First-principles data

When trigonal hafnium zirconium niobium nitride HfZrNbN<sub>3</sub> (P-3m1, trigonal) (ε_[11-20] = +1%, uniaxial) is calculated with PET-OMAD-S (machine-learned potential), the strain energy per atom is 0.924 meV/atom and the σ (uniaxial, tension positive) is 2.667 GPa.